DFT results

| Formula | Functional | Reflectance at 450 nm [%] | Reflectance at 550 nm [%] | Reflectance at 633 nm [%] | Reflectance at 650 nm [%] |
|---|---|---|---|---|---|
| anti-ThCr2Si2-type Er2BiO2 | r²SCAN | 15 | 51 | 66 | 67 |